{"compound": "ThCr2Si2-type Co2SrP2", "space_group": "I4/mmm", "method": "PBE", "magnetic moment [μB/atom]": 0.13}
{"compound": "ScGdSi2 (0 1 0) surface", "space_group": "Amm2", "system": "8.3 Å thin film", "method": "PBE", "magnetic moment [μB/atom]": 1.94}
{"compound": "Ni3CoB2 (1 1 0) surface", "space_group": "Fmm2", "system": "3.6 Å thin film", "method": "PBE", "magnetic moment [μB/atom]": 0.26}
{"compound": "Ba2SbVO6", "space_group": "Pm", "method": "r²SCAN", "magnetic moment [μB/atom]": 0.07}